Simulation summary

Formula	Symmetry	Functional	Remark	Calculated energy band gap [eV]
monoclinic Ca4 In5 Pt2	No. 10	r2SCAN	-	0.00
monoclinic Ni1 O8 Tc2 Tl1	No. 12	r²SCAN+U	-	0.00
monoclinic Bi2 Ho1 Li3 S6	No. 12	HSE06	4f levels left out	2.59
Mg2AsH	P21/m	HSE06	-	2.57
Mn7F16	R-3	HSE06	-	1.89
orthorhombic O3 Pt2	No. 65	HSE06	-	0.00
Zn(AsF6)F	Imma	HSE06	-	6.34
tetragonal Cu4 Ga3 La2 Rh1	No. 115	r2SCAN	-	0.00